RbPbAt3 (R3c), (10-11) surface | r2SCAN+rVV10 (remark: perhaps lowered by a distortion) | surface energy σ 0.23 J m-2
cubic Rb2LiFeF6 (rubidium lithium iron fluoride) (Fm-3m) | r2SCAN | density 4.20 g/cm³ | energy above the lowest-energy combination of other phases -5 meV atom⁻¹ | atomization energy per atom 4.26 eV per atom
Be4Ge3O10 (Pmn21) | r2SCAN | density 4.95 g/cm³ | energy above the lowest-energy combination of other phases 78 meV atom⁻¹ | atomization energy per atom 5.55 eV per atom
monoclinic PbHgS (lead mercury sulfide) (P21/m), temperature: 600, bands: hse06 | Boltzmann transport with scattering in proportion to the density of states (r2SCAN's bands fitted to HSE06's, with spin-orbit coupling) | thermopower of the undoped material at 600 K with DOS-proportional scattering -18 μV/K
hexagonal Na6AlAs3 (sodium aluminum arsenide) (P63/m), temperature: 300 | Boltzmann equation in the hybrid HSE06 | average phonon linewidth-to-frequency ratio at 300 K from the Boltzmann transport equation with HSE06 16.53 %
Zr5Al2B8 (P-3m1) | r2SCAN (remark: the magnetic order is undecided) | maximum magnetic moment on an individual atom 0.07 μ_B | magnetization 0.04 T | absolute value of the spin polarization at E_F 11 %
NiAs-type magnesium sulphide(10-11) surface | r2SCAN | surface energy σ 0.83 J m-2
LiNbCoGa (F-43m), carriers: electrons | PBEsol, with HSE06's band energies | electron valley factor 2.5
Cu2HgSiTe4 (I-4), (101) surface | r2SCAN | surface energy σ 0.31 J m-2
trigonal SrZr2N3 (strontium zirconium nitride) (P-3m1) | r2SCAN | density 6.34 g/cm³ | energy above the lowest-energy combination of other phases -10 meV atom⁻¹ | atomization energy per atom 6.29 eV per atom | DOS at E_F 0.22 per eV per atom
Mn2Ti3GeO12 (Cmmm) | r2SCAN+U | elastic shear modulus 128 GPa | Young's modulus (Y) 326 GPa
hexagonal B2 C2 O1 Ti4 (P63/mmc) | r2SCAN | calculated E_gap 0.00 eV
Mg2Sn2As3P (C2) | HSE06 | calculated E_gap 1.49 eV
orthorhombic TaSe3 (tantalum triselenide) (Pnma) | r2SCAN | fraction of incident solar radiation absorbed by a flat surface 57 % | luminous transmittance in daylight (10 nm film) 58 % | −Re(ε)/Im(ε) at a wavelength of 633 nm 0.00 | reflectivity at 633 nm 40 % | polarization contrast in reflectance at 633 nm 39 points
tetragonal Hg3BeS4 (mercury beryllium sulfide) (I-42m) | r2SCAN | density 6.85 g/cm³ | energy above the lowest-energy combination of other phases 51 meV atom⁻¹ | atomization energy per atom 2.55 eV per atom
RaIn4S7 (Pc) | HSE06 | calculated E_g^dir 2.68 eV